Simulation summary

Calculations on the (001) surface of IrAg2Zn8 in Immm (11.4 Å film) with DFT-LDA (remark: doubtful) yield a mean density of states in a window of roughly ±0.2 eV centred on EF of 0.330 states/eV per atom.
With r2SCAN meta-GGA, we obtain for the (110) surface plane of HoCu2In in Fm-3m, No. 225 (4.6 Å thick film) (remark: doubtful) a mean density of states in a window of roughly ±0.2 eV centred on EF of 1.056 states/eV per atom and a degree of spin polarisation around EF of -63.25 %.
Calculations on a (001) film of Mn4GeS8 (roughly 14 angstroms thick, using the ordered phase's crystallographic axes) with optB88-vdW yield a mean density of states in a window of roughly ±0.2 eV centred on EF of 0.387 states/eV per atom, a degree of spin polarisation around EF of 59.90 % and a largest local magnetic moment (spin contribution) of 1.422 μ_B.
With DFT (PBEsol), we obtain for Ru2Rh in P-3m1, No. 164 a mean density of states in a window of roughly ±0.2 eV centred on EF of 0.975 states/eV per atom.
Calculations on the (11-20) surface plane of TaNbC2 in R3m, No. 160 (7.7 Å thick film) with HSE06 hybrid DFT yield a mean density of states in a window of roughly ±0.2 eV centred on EF of 0.310 states/eV per atom.
Calculations on the (11-20) surface plane of Ta3Cu2Al3 in P3m1, No. 156 (4.4 Å thick film) with DFT (PBEsol) yield a mean density of states in a window of roughly ±0.2 eV centred on EF of 0.746 states/eV per atom.
Calculations on the (100) surface plane of Hf2TiN3 in P2_1/m, No. 11 (10.8 Å thick film) with HSE06 hybrid DFT yield a mean density of states in a window of roughly ±0.2 eV centred on EF of 0.284 states/eV per atom.
Calculations on a (110) film of PtHg (about 8 Å thick, with Cd for the outermost Hg) with LDA (VWN) yield a mean density of states in a window of roughly ±0.2 eV centred on EF of 0.358 states/eV per atom.